Calculated properties

- amorphous InGaZnO4 with 6.9 OH per nm², band of the O-H stretch of hydrogen-bonded OH bonded to Hf and In (one mode per cell) at the reacting site before the step O-H* + O-HfCl3* → (O)2HfCl2* + HCl (earlier: HfCl4 binds at O-H and loses Cl as HCl), 1.2 nm² cell: rev-vdW-DF2 (remark: one small patch, and a learned potential made the glass) mean length of the stretching bonds 1.013 Å
- (In, Ta) co-doped CaTiO₃ perovskite (1 In and 1 Ta on Ti sites per 8 f.u.), minimum-energy configuration among those examined, symmetry P1, at zero applied stress: r2SCAN+rVV10 (remark: not checked against measurements) mean bond length of Ca 2.451 Å, shortest bond of Ca 2.245 Å, effective coordination number of Ca 7.3, largest displacement of Ca from its ideal site 0.35 Å, mean bond length of Ti 1.954 Å, shortest bond of Ti 1.859 Å
- otherwise H-terminated Ge(110), reaction GeH3SiH3(g) → GeH3* + SiH3* (dissociative adsorption) at two bonded surface atoms (bare Ge and bare Ge), 1.36 nm² surface cell: transition-state theory on r2SCAN+rVV10 (remark: this method missed its lab check on barriers; a lower path may exist) log10 of the rate of crossing the barrier in s⁻¹ (from the gas at 1 Torr, per free site, 300 °C) -0.3, log10 of the rate of crossing the barrier in s⁻¹ (from the gas at 1 Torr, per free site, 400 °C) -0.1, log10 of the rate of crossing the barrier in s⁻¹ (from the gas at 1 Torr, per free site, 500 °C) 0.1, log10 of the rate constant of crossing the barrier in s⁻¹ (from the adsorbed state, 300 °C) 7.2, log10 of the rate constant of crossing the barrier in s⁻¹ (from the adsorbed state, 400 °C) 7.9, log10 of the rate constant of crossing the barrier in s⁻¹ (from the adsorbed state, 500 °C) 8.4
- palladium at the [1-10] tilt Σ11 (113) symmetric coincidence-site-lattice grain boundary in FCC Ir, 0.86 nm² per solute atom: r²SCAN (remark: not checked against measurements) free-surface segregation energy from a substitutional site in bulk Ir (negative if bound) (solute left where the cleavage finds it) -0.95 eV
- tetragonal ordered Ge₀.₂₅Si₀.₇₅ in P-4m2, Ce substituting for Si, ordered alloy, Wyckoff 2g, site coordination 2 Si + 2 Ge, d_avg = 2.38 Å: DD-RSH-CAM (remark: a charge may not be stable; unreliable, as a larger cell changes the relaxation energy greatly; this method missed its lab check on levels) relaxation energy (electron capture at charge +1) 0.17 eV, mean phonon energy (electron capture at charge +1) 17 meV
- monoclinic ZrO2 in P21/c, Tc on Zr's site, charge +2, spin 1/2, about C1 symmetry, nucleus: O with 1 Tc at 1.99 Å and 3 Zr at 2.24 to 2.44 Å, 1.99 Å from the atom with the most spin: DD-PBE0 on HSE06 geometries isotropic ¹⁷O hyperfine coupling a -2.31 MHz, axial ¹⁷O hyperfine coupling b (A∥ = a + 2b) -9.89 MHz, quadrupole coupling eQVzz/h of ¹⁷O -5.36 MHz, net spin on the atom (in its Voronoi cell) 0.043 electrons
- cubic niobium nitride NbN in Fm-3m, [100] tensile test at a constant confining pressure of 8 GPa, other stresses relaxed, stress and strain measured from the hydrostatically compressed state: r²SCAN (remark: in r2SCAN the structure is unstable, or nearly so, even before it's strained) strain enthalpy (at 15% tensile strain) 256.6 meV/atom, strain enthalpy (at 17.5% tensile strain) 311.6 meV/atom
- rutile GeO₂ with 5.6 substitutions per nm² (2 Br for one O) on its originally clean (110) facet, 1.07 nm² surface cell: r2SCAN+rVV10 (remark: a rebuilt layer, which a real surface needn't reach; sensitive to the slab's thickness) highest occupied level of the slab's upper half (relative to vacuum) -7.28 eV, lowest unoccupied level of the slab's upper half (relative to vacuum) -4.24 eV
- Si(111) surface with each topmost Si atom bonded to one H atom, etch step (*Si)2SiI2 → the surface without it + SiI2(g) (SiI2 leaving; once the site has reacted with 1 HI), 1.15 nm² surface cell: r2SCAN+rVV10 (remark: this method missed its lab check on desorption; the product is barely a minimum) desorption energy of the gaseous product 0.51 eV
- gaseous TeCl(OSiMe3), name: chloro(trimethylsiloxo)tellurium: binary-encounter-Bethe (BEB) theory on G0W0 levels//ωB97X-D3(BJ) (remark: this method missed its lab check) peak total electron-impact ionization cross section 23.1 Å²
- (101) surface of α-cristobalite SiO₂ with 4.9 Q³ silanols/nm², band of the O-H stretch of weakly hydrogen-bonded OH bonded to Si (one mode per cell) at the reacting site after the step O-H* + Mo(NMe2)4 → O-Mo(NMe2)3* + HNMe2, cell area 1.6 nm²: r2SCAN+rVV10 (remark: not checked against measurements; the product may have lower forms) infrared intensity (per cell, field normal to the surface) 0.1 km/mol
- rupture of the Si-O bond of Si(OH)₂-O in cyclic Si(OH)₂O(SiH₂O)₄ by HF₂⁻ in water, Si(OH)₂O(SiH₂O)₄ serving as a cluster model of SiO₂, plus 3 explicit H2O, etchant conc. 1 M, proceeding associatively: ωB97M-V/C-PCM//B3LYP-D4 (remark: this method missed its lab check) Gibbs energy of the intermediate relative to the separated reactants (adduct, 25 °C) 16.7 kJ/mol
- solid Al2(C12H18N2O2)(Me)4 (C12H18N2O2 has SMILES CC([O-])=CC(C)=NCCN=C(C)C=C(C)[O-]), 1 formula unit per primitive cell of the P-1 molecular crystal: PBE0-D4//rev-vdW-DF2 (remark: the same calculation in rev-vdW-DF2 missed its lab check on differences between like compounds; melting and decomposition are ignored; this method overstates metal-organics' vapor pressures, on average over tenfold; a very soft mode may overstate the entropy and pressure) log10 of the vapor pressure in Pa (150 °C) 3.2, log10 of the vapor pressure in Pa (200 °C) 5.0, log10 of the vapor pressure in Pa (250 °C) 6.4
- Co substituting for Ni at the Σ5 (210)[001] symmetric tilt grain boundary in CsCl-type NiAl, 2.73 solute atoms per nm²: r2SCAN + Landauer transport (remark: this method missed its lab check on pure metals' clean boundaries; the solute hardly binds there; the solute's site lies off the boundary plane; what a magnetic solute adds depends strongly on the functional; the functionals differ on the solute's moment; may not be converged) specific resistance added to the clean boundary's 0.197 fΩ m², specific resistance 1.01 fΩ m², mean electron reflection probability 50.8 %, Landauer conductance per area 0.5007 ×10¹⁵ S/m²
- single fluorine adatom on a bare GaAs(110) surface: rev-vdW-DF2 (remark: the same calculation in r2SCAN+rVV10 missed its lab check on barriers) hopping diffusion barrier in the easiest direction 0.663 eV, hopping diffusion barrier in the second easiest direction 1.363 eV
- amorphous In-Ga oxide (In:Ga = 2:1), In atom (bonded to 6 O; 3.66 Å from the defect) at an O vacancy holding one H (charge +1; as H on metal; the missing O was bonded to 2 In and 1 Ga; nearest metals Ga at 1.9 Å, In at 2.1 Å, In at 2.7 Å, In at 3.3 Å and In at 3.5 Å): HSE06 on r2SCAN geometries (remark: such values missed their lab check, which had only other elements; a learned potential made the glass) quadrupole coupling C_Q of ¹¹⁵In 249 MHz
- amorphous ternary oxide containing gallium and zinc in a mole ratio of 1 to 2, O atom (bonded to 3 Ga; 2.68 Å from the defect) at an O vacancy holding one H (charge -1; as H on metal; the missing O was bonded to 1 Ga and 3 Zn; nearest metals Zn at 1.8 Å, Zn at 1.9 Å, Zn at 1.9 Å, Ga at 2.3 Å and Zn at 3.2 Å): LAK on r2SCAN geometries (remark: such values missed their lab check; a learned potential made the glass; metals trap two of the electrons, and in HSE06 such forms are almost never as stable as charge +1) quadrupole coupling C_Q of ¹⁷O 5.21 MHz
- amorphous Ga2O3, reaction Ga-O + NH3 → Ga-NH2 + H-O of one molecule with one Ga-O bond, at one 1.88 Å bond picked as typical, with the attacked Ga bonded to 4 O, and the leaving O to 3 Ga at angles of 123° and 136° to the bond, in the product: r2SCAN+rVV10 (remark: a learned potential made the glass; other bonds change too; the attacked bond doesn't fully break) Bader charge of the attacked Ga 1.95 e, Bader charge of the leaving O -1.32 e, Bader charge of the molecule's N -1.39 e, Bader charge of the transferred H 0.63 e
- gaseous Si(nPr)Cl, name: chloro(propyl)silicon: binary-encounter-Bethe (BEB) theory on G0W0 levels//ωB97X-D3(BJ) (remark: not checked against measurements) electron energy at the peak of the ionization cross section 66 eV
- alpha-Al2O3 in R-3c, F on O's site next to Ge on Al's site, charge +1, spin 1/2, about C1 symmetry, nucleus: O with 1 Ge at 1.88 Å and 3 Al at 1.89 to 2.05 Å, 1.88 Å from the atom with the most spin: PBEsol on HSE06 geometries (remark: this charge is never the stable one) isotropic ¹⁷O hyperfine coupling a -11.2 MHz, axial ¹⁷O hyperfine coupling b (A∥ = a + 2b) -3.76 MHz, net spin on the atom (in its Voronoi cell) 0.020 electrons
- amorphous Ru₄₅Ta₃₀N₂₅ (a-Ru₄₅Ta₃₀N₂₅), generated by melt quenching: GGA-PBEsol (remark: a learned potential made the glass) shortest distance from N to the nearest N 2.44 Å, shortest distance from N to the nearest Ta 1.94 Å, shortest distance from N to the nearest Ru 1.91 Å, shortest distance from Ta to the nearest Ta 2.73 Å, shortest distance from Ta to the nearest Ru 2.37 Å, shortest distance from Ru to the nearest Ru 2.34 Å
- β-Si₃N₄, Si–Mg defect pair (Si_N–Mg_Si), charge 0, spin 1/2, on the N site with 3 Si at a mean 1.73 Å, about Cs symmetry, nucleus: Si with 3 N at 1.75 to 1.76 Å, with the most spin: HSE (remark: the isotropic part lacks core polarization) principal ²⁹Si hyperfine value (smallest in size) -601 MHz, principal ²⁹Si hyperfine value (middle in size) -601 MHz, principal ²⁹Si hyperfine value (largest in size) -702 MHz
- the reaction N2H4* → 2 NH2* on Ru(0001) precovered with 1.3 hfac per nm², 1.59 nm² cell, hfac: hexafluoroacetylacetonate: optB88-vdW//rev-vdW-DF2 (remark: the same calculation in rev-vdW-DF2 missed its lab check on clean surfaces' barriers; any barrier to entering the layer is left out) energy of the transition state relative to the gas-phase reactant -1.93 eV
- SiOCN (amorphous, 11 at% H, model formula Si₄₀O₄₀N₁₈C₁₀H₁₄), reaction Si-N + HBr → Si-Br + H-N of one molecule with one Si-N bond, one 1.69 Å bond picked for low TS energy, with 2 O and 2 N on the attacked Si and 1 H and 2 Si on the leaving N, whose other bonds make 117° and 135° with the reacting bond: r2SCAN+rVV10 (remark: not checked against measurements; the glass is a bond-switching model) energy of the molecule beside the bond before it reacts (relative to the free gas and the empty glass) -0.47 eV